First-principles data

tetragonal CaPt₄Zn₄ in P4₂/nmc, tetragonal
functional: r²SCAN
platinum electric field gradient (Vzz): -16.4 ×10²¹ V/m²
(Vxx − Vyy)/Vzz at the Pt site: 0.07

tetragonal Ce₃Ir₂B₂N₃ in I4/mmm, tetragonal
functional: r²SCAN
iridium electric field gradient (Vzz): 52.2 ×10²¹ V/m²
(Vxx − Vyy)/Vzz at the Ir site: 0.00
size of the Ir NMR quadrupolar coupling CQ: 1029 MHz
highest zero-field quadrupole resonance frequency of the Ir nuclei: 515 MHz
boron electric field gradient (Vzz): -0.90 ×10²¹ V/m²

triclinic SrWON₂ in P1, triclinic, manganese incorporated on the tungsten sublattice (MnW), 1a site (0.1, 0.16, 0.61), in equilibrium with the host's decomposition products
functional: r²SCAN with HSE06 band edges
remark: further charges may be stable
formation energy ΔEf with the Fermi level at the center of the bandgap: 3.67 eV

orthorhombic Rh₂Ir in Immm, orthorhombic, 193Ir Mössbauer resonance
functional: r²SCAN
Ir quadrupole splitting: -0.51 mm/s
iridium electric field gradient (Vzz): -3.27 ×10²¹ V/m²
(Vxx − Vyy)/Vzz at the Ir site: 0.21

monoclinic RhPt₃Sb₄ in P2/m, monoclinic
functional: r²SCAN
rhodium electric field gradient (Vzz): -1.44 ×10²¹ V/m²

monoclinic Hf₃SnO₈ in P2, monoclinic, hafnium antisite on the tin site (HfSn), in the growth regime where the defect forms most readily
functional: r²SCAN with HSE06 band edges
remark: further charges may be stable
formation energy ΔEf with the Fermi level at the center of the bandgap: -0.07 eV

NaTl2RuCl6 in Fm-3m
functional: r²SCAN+rVV10
average Na Bader charge: 0.88 e
average Tl Bader charge: 0.80 e
average Ru Bader charge: 1.24 e
average Cl Bader charge: -0.62 e

rhombohedral CdAl₄As₄Se in R3m, rhombohedral
functional: HSE06+SOC
900 K thermoelectric power (TEP) without doping: -553 uV/K